According to optB88-vdW on rev-vdW-DF2 geometries, an ordered monolayer of the thiol C8H18S (R-SH → RS* + ½ H2, R = octyl) on bare Ru(10-10) surface (4.36 molecules/nm², 1 per cell) (remark: not checked against measurements) has a SAM formation energy per molecule vs the unfunctionalized surface and gas-phase precursor (negative if exothermic) of -3.22 eV.

At the ωB97M-V/C-PCM//B3LYP-D4 level, the aqueous cleavage of the Si-Cl bond of Si(SiH3)3-Cl (a cluster model of silicon after a halogen's etch) by acid hydrolysis with H3O⁺ (2 further explicit waters, etchant at 1 mol/L, associative path) (remark: this method missed its lab check; probably too high, as the hydronium must stay beside the bond) shows a reactant-complex free energy at 25 °C, referenced to the free reactants of 38.9 kJ/mol, a G(adduct intermediate) − G(separated reactants) at 25 °C of 83.9 kJ/mol and a G<sub>rel</sub> of the product complex (25 °C, reference: infinitely separated reactants) of 82.3 kJ/mol.

According to BEEF-vdW on rev-vdW-DF2 geometries, an ordered monolayer of the phosphonic acid C7H9O3P (R-PO(OH)2 → RPO3H* + ½ H2, R = benzyl) on bare Rh(111) (4.02 molecules per nm², 2 per cell) (remark: not checked against measurements) has a SAM formation energy per molecule vs the unfunctionalized surface and gas-phase precursor (negative if exothermic) of -1.19 eV and a work function Φ of the uncoated substrate of 5.36 eV.

According to r2SCAN+rVV10, initially bare W(100), after adsorbing 1.3 F per nm² (0.80 nm² cell) (remark: r2SCAN+rVV10's magnetism here may be an artefact) has an avg. Bader partial charge, added F on 1 W of -0.69 e and a mean bonded F-W interatomic distance, added F attached to 1 W of 1.890 Å.

At the DFT (PBEsol) level, Ti diffusion along the coincidence interface of Ru(0001) with Al-terminated α-Al2O3(0001) (surface cell ratio 3:1, misorientation 30°, ε1 = -1.6% and ε2 = -1.6% in Al<sub>2</sub>O<sub>3</sub>) (remark: the same calculation in r2SCAN missed its lab check; an idealized interface; the cell's two interfaces act on each other across the thin layer) shows an energy barrier for migration along [2-1-10] of the pair formed by Ti on a Ru site and a Ru vacancy of 2.15 eV, an energy barrier for migration along [01-10] of the pair formed by Ti on a Ru site and a Ru vacancy of 2.15 eV, an E<sub>m</sub>^[2-1-10] (Ti interstitial/interstitialcy) of 1.35 eV and an E<sub>m</sub>^[01-10] (Ti interstitial/interstitialcy) of 1.35 eV.

According to RPBE//rev-vdW-DF2, SiCl4 adsorbed on Si-terminated PtSi(011) (axes b < a < c) precovered with 5.1 Cl per nm² (1.58 nm² cell) (remark: the same calculation in rev-vdW-DF2 missed its lab check on clean surfaces) has an adsorbate binding energy (negative = attractive) of 0.14 eV and a change in adsorption energy relative to the clean surface (positive = weaker binding) of -0.10 eV.

At the LAK on r2SCAN geometries level, an In atom (bonded to 7 O; to 6 O without the defect; 3.57 Å from the defect) at an O vacancy with one H 2.3 Å away (charge -1; as H on metal; the missing O was bonded to 3 In; the metals nearest to the vacant site are In at 1.3 Å, In at 2.0 Å, In at 2.5 Å, In at 3.7 Å and In at 3.8 Å) in amorphous In-Ga oxide (In:Ga = 3:1) (remark: such values missed their lab check, which had only other elements; a learned potential made the glass; the structure isn't a minimum in HSE06; it may ionize in a larger cell; metals trap two of the electrons, and in HSE06 such forms are almost never as stable as charge +1) shows a C_Q (e²qQ/h) of ¹¹⁵In of 133 MHz.

At the r2SCAN meta-GGA level, an O atom (bonded to 2 Ga and 1 Zn at 1.81 to 1.91 Å) in amorphous Ga-Zn oxide (Ga:Zn = 2:1) (defect-free, quenched sample 7) (remark: such values missed their lab check; a learned potential made the glass) shows a C_Q(¹⁷O) of 5.42 MHz and an asymmetry η<sub>Q</sub> of the quadrupole coupling tensor of 0.67.

According to r2SCAN meta-GGA, an O atom (neighbours Ga at 1.84 Å (which has 4 O), Zn at 1.96 Å (3 O), Zn at 2.09 Å (5 O), Zn at 2.23 Å (4 O); 2.83 Å from the defect) at an O vacancy holding one H (charge +1; as H on metal; the missing O was bonded to 1 Ga and 3 Zn; nearest metals Ga at 1.8 Å, Zn at 2.0 Å, Zn at 2.3 Å, Zn at 2.8 Å and Ga at 3.4 Å) in amorphous In-Ga-Zn-O (In:Ga:Zn = 1:3:6) (remark: such values missed their lab check; a learned potential made the glass) has a C_Q(¹⁷O) of -3.64 MHz and an asymmetry η<sub>Q</sub> of the quadrupole coupling tensor of 0.57.

At the DFT-LDA level, the tetragonal (P42/nmc) phase of Hf<sub>0.5</sub>Zr<sub>0.5</sub>O<sub>2</sub> doped with Pr on 12.5% of cation sites, with 3.12% of the O sites vacant for charge compensation (stress-free, Hf<sub>14</sub>Zr<sub>14</sub>Pr<sub>4</sub>O<sub>62</sub> SQS supercell, one configuration) (remark: not checked against measurements) shows an average high-frequency dielectric constant ε<sub>∞</sub> of 5.29.

According to HSE06 ΔSCF on r2SCAN geometries, a Ti-on-Si substitution neighboring a P-on-Si substitution (Ti<sub>Si</sub>–P<sub>Si</sub>) in β-trisilicon tetranitride (No. 176) (charge +1, atom: P with 4 N at 1.62 to 1.67 Å, part of the defect) (remark: such values missed their lab check, which had only other elements) has a P 2p core-level shift with respect to P_Si in the +1 charge state of -0.21 eV.

According to HSE06 on r2SCAN+rVV10 geometries, the polar Pca2₁ phase of ZrO<sub>2</sub> with 12.5 cat.% Ce (coherent with the (111) plane of the polar phase at 0% biaxial strain, in its own most stable orientation, one SQS supercell (Zr<sub>28</sub>Ce<sub>4</sub>O<sub>64</sub>)) (remark: not checked against measurements) has a calculated band-gap energy (counting any defect levels) of 3.86 eV.